Computed values

Within LDA, Sr2Fe2OS2Cl2 (I4/mmm, tetragonal) is found to have a density of states within about 0.2 eV of the Fermi level of 0.562 states/eV per atom, a spin polarisation near the Fermi level of -69.93 % and a largest spin moment on one atom of 3.351 μB.